Simulation summary

crystal & method & electron band mass [m_0] \\
\hline
3R-AgAlO₂ & r²SCAN & 0.33 \\